Simulation summary

Task: estimate the r²SCAN+rVV10 result for trigonal Hf3Se8Sn (No. 164) (remark: doubtful: it includes the strain energy of another functional's geometry).
Answer: energy of mixing from SnSe2 and HfSe2 in the P-3m1 structure 42.16 meV/atom